DFT results

Sb2Se3TeTl2 in No. 160 by HSE06 -> computed least direct gap 0.44 eV